According to v2-sregTM, HfTi2Se6 (P-31c) has a DOS within ~0.4 eV of E_F of 0.282 states/eV per atom.

According to LDA, TiAu4Zn3 (Cmmm) has a DOS within ~0.4 eV of E_F of 0.487 states/eV per atom.

According to PBEsol, YLuCu2Si2 (P-6m2) has a DOS within ~0.4 eV of E_F of 0.405 states/eV per atom.

According to HSEsol, HfRuGe (Ima2) has a DOS within ~0.4 eV of E_F of 0.254 states/eV per atom.

According to AM05, Ir3RuO8 (Immm) has a DOS within ~0.4 eV of E_F of 0.477 states/eV per atom.

According to PBEsol, Ru4FeAl3 (P4/mmm) (-1.5% uniaxial strain along [001]) has a DOS within ~0.4 eV of E_F of 0.658 states/eV per atom, a maximum spin magnetic moment on a single atom of 2.440 μB, a total energy per atom referenced to zero strain of 2.516 meV/atom and a uniaxial stress (tension positive) of -3.934 GPa.

At the MS-PBEl level, Cu3AsTe4 (Pmn2_1) (+1.5% biaxial strain in the (001) plane) shows a DOS within ~0.4 eV of E_F of 0.434 states/eV per atom.

At the EV93 level, Co3Pb2Al (I4/mmm) shows a DOS within ~0.4 eV of E_F of 0.563 states/eV per atom, a spin polarization near the Fermi level of -20.09 % and a maximum spin magnetic moment on a single atom of 0.850 μB.

According to WC, Mg2Ni10As3P (C2) (+1.5% biaxial strain in the (010) plane) has a DOS within ~0.4 eV of E_F of 0.644 states/eV per atom.

According to optB88-vdW, SnBi3O7 (C222_1) (remark: doubtful: the average over energy may be far from the value at the Fermi level itself, and can even change the other way) has a DOS within ~0.4 eV of E_F of 0.306 states/eV per atom.

At the r2SCAN level, BaLuP2O8 (P-3m1) (at 4 GPa) shows a DOS within ~0.4 eV of E_F of 0.752 states/eV per atom.

At the TASK level, TaW3S7Te (P3m1) shows a DOS within ~0.4 eV of E_F of 0.191 states/eV per atom.

According to r2SCAN, YbFe2Ge2 (I4/mmm) (spins ferromagnetic) (remark: doubtful) has a DOS within ~0.4 eV of E_F of 2.343 states/eV per atom and a spin polarization near the Fermi level of 8.38 %.

According to PBEsol, Fe6CoNi5 (P2/m) (at 6 GPa) has a DOS within ~0.4 eV of E_F of 0.980 states/eV per atom, a spin polarization near the Fermi level of -12.65 % and a maximum spin magnetic moment on a single atom of 2.472 μB.

At the LDA level, Cu2HfZr2S8 (C2/m) shows a DOS within ~0.4 eV of E_F of 0.404 states/eV per atom.

According to r²SCAN+D3(BJ), VZrPt2S8 (P3m1) (at 1.5 GPa) has a DOS within ~0.4 eV of E_F of 0.270 states/eV per atom, a spin polarization near the Fermi level of 67.22 % and a maximum spin magnetic moment on a single atom of 1.405 μB.